Computed values

With optB88-vdW, we obtain for SnGe$_3$S$_2$Se$_2$ in Pm, no. 6 (+1.6% biaxial strain in the (001) plane) a ΔE vs. the undeformed cell of 3.064 meV atom⁻¹ and a half-trace of the in-plane stress tensor (compression negative) of 1.185 GPa.
Calculations on LuVIn in Fmm2, no. 42 (-1.5% biaxial strain in the (010) plane) with MACE-MPA-0 (machine-learned potential) yield a ΔE vs. the undeformed cell of 3.664 meV atom⁻¹ and a half-trace of the in-plane stress tensor (compression negative) of -1.832 GPa.
With PET-MAD-S 1.6 (machine-learned potential), we obtain for high-temperature clinoenstatite (MgSiO$_3$) (-2% uniaxial strain along [001]) a ΔE vs. the undeformed cell of 2.490 meV atom⁻¹ and a σ (uniaxial, tension positive) of -3.607 GPa.
Calculations on epsilon-Cu3Sn in Pmmn (+1.2% biaxial strain in the (001) plane) with DFT (PBEsol) (remark: doubtful) yield a ΔE vs. the undeformed cell of 1.763 meV atom⁻¹.
With SevenNet-0 (machine-learned potential), we obtain for Zr$_3$N$_2$O$_3$ in Cmcm, no. 63 (-1.2% biaxial strain in the (001) plane) a ΔE vs. the undeformed cell of 3.965 meV atom⁻¹ and a half-trace of the in-plane stress tensor (compression negative) of -3.602 GPa.
Calculations on tetragonal GeO$_2$ (+0.75% uniaxial strain along [001]) with DFT-LDA yield a ΔE vs. the undeformed cell of 0.690 meV atom⁻¹ and a σ (uniaxial, tension positive) of 3.226 GPa.
With CHGNet 0.3.0 (machine-learned potential), we obtain for dhcp Al (+3% biaxial strain in the (0001) plane, other dimensions held) a ΔE vs. the undeformed cell of 7.745 meV atom⁻¹ and a half-trace of the in-plane stress tensor (compression negative) of 2.370 GPa.
Calculations on Cr$_3$Fe$_3$Ni$_2$C$_2$ in P$\bar{4}$m2, no. 115 (+0.8% uniaxial strain along [110]) with PET-OMat-S (machine-learned potential) yield a ΔE vs. the undeformed cell of 0.444 meV atom⁻¹ and a σ (uniaxial, tension positive) of 1.622 GPa.
With DFT (PBE), we obtain for NaLi$_2$Bi$_3$S$_6$ in C2/m, no. 12 (+3% biaxial strain in the (010) plane, other dimensions held) a ΔE vs. the undeformed cell of 10.91 meV atom⁻¹ and a half-trace of the in-plane stress tensor (compression negative) of 2.363 GPa.
Calculations on ScNbC$_2$ in R$\bar{3}$m, no. 166 (-0.5% biaxial strain in the (0001) plane) with vdW-DF-C09 (remark: doubtful: it includes the strain energy of another functional's geometry) yield a ΔE vs. the undeformed cell of -1.470 meV atom⁻¹.
With PET-MAD-S 1.6 (machine-learned potential), we obtain for ZrTi3Si4 in Pm (+1% biaxial strain in the (001) plane) a ΔE vs. the undeformed cell of 2.621 meV atom⁻¹ and a half-trace of the in-plane stress tensor (compression negative) of 2.667 GPa.
Calculations on SnSiGe2 in R3m (+2% biaxial strain in the (0001) plane) with PET-OMAD-S (machine-learned potential) yield a ΔE vs. the undeformed cell of 7.076 meV atom⁻¹ and a half-trace of the in-plane stress tensor (compression negative) of 2.299 GPa.
With DFT (PBE), we obtain for In$_2$Ga$_2$AlAs$_5$ in R3m, no. 160 (+2% uniaxial strain along [1-100], other dimensions held) a ΔE vs. the undeformed cell of 3.103 meV atom⁻¹ and a σ (uniaxial, tension positive) of 1.956 GPa.
Calculations on α-GeTe in R3m, no. 160 (+1.5% uniaxial strain along [11-20], other dimensions held) with SCAN yield a ΔE vs. the undeformed cell of 1.897 meV atom⁻¹ and a σ (uniaxial, tension positive) of 1.525 GPa.
Calculations on InGaO$_3$ in Cm, no. 8 (-0.8% biaxial strain in the (010) plane) with DFT (PBEsol) yield a ΔE vs. the undeformed cell of 1.192 meV atom⁻¹ and a half-trace of the in-plane stress tensor (compression negative) of -1.976 GPa.
With DFT (PBE), we obtain for SnGeSi$_4$N$_8$ in Pm, no. 6 (-1.5% biaxial strain in the (001) plane) a ΔE vs. the undeformed cell of 5.703 meV atom⁻¹ and a half-trace of the in-plane stress tensor (compression negative) of -5.014 GPa.
With DFT (PBE), we obtain for CsTlBrF$_2$ in Imm2, no. 44 (+2% uniaxial strain along [001], other dimensions held) a ΔE vs. the undeformed cell of 0.838 meV atom⁻¹ and a σ (uniaxial, tension positive) of 0.459 GPa.
With DFT-LDA, we obtain for Mo$_4$SSe$_6$Te in Pm, no. 6 (+3% uniaxial strain along [010]) a ΔE vs. the undeformed cell of 9.141 meV atom⁻¹ and a σ (uniaxial, tension positive) of 4.763 GPa.
With GFN1-xTB (tight binding), we obtain for Ge$_5$C$_3$ in P$\bar{4}$3m, no. 215 (-1% uniaxial strain along [001]) a ΔE vs. the undeformed cell of 0.651 meV atom⁻¹ and a σ (uniaxial, tension positive) of -1.373 GPa.
Calculations on Zn$_3$PbSn$_2$P$_6$ in P$\bar{4}$m2, no. 115 (-3.6% biaxial strain in the (100) plane, other dimensions held) with DFT (PBE) yield a ΔE vs. the undeformed cell of 32.25 meV atom⁻¹ and a half-trace of the in-plane stress tensor (compression negative) of -6.412 GPa.
Calculations on Zn$_4$GeSiO$_8$ in I$\bar{4}$, no. 82 (+1.5% uniaxial strain along [100]) with rigid-ion Morse (force field) yield a ΔE vs. the undeformed cell of 0.530 meV atom⁻¹ and a σ (uniaxial, tension positive) of 0.974 GPa.
Calculations on Ba$_2$Si in Fm$\bar{3}$m, no. 225 (+0.75% biaxial strain in the (001) plane) with rSCAN yield a ΔE vs. the undeformed cell of 0.825 meV atom⁻¹ and a half-trace of the in-plane stress tensor (compression negative) of 0.411 GPa.
Calculations on VNbO$_4$ in Cmmm, no. 65 (-1.6% biaxial strain in the (001) plane) with PET-OMat-S (machine-learned potential) yield a ΔE vs. the undeformed cell of 5.465 meV atom⁻¹ and a half-trace of the in-plane stress tensor (compression negative) of -4.878 GPa.
Calculations on Al$_2$PAs in R3m, no. 160 (-1.5% uniaxial strain along [0001]) with r2SCAN meta-GGA yield a ΔE vs. the undeformed cell of 2.342 meV atom⁻¹ and a σ (uniaxial, tension positive) of -2.259 GPa.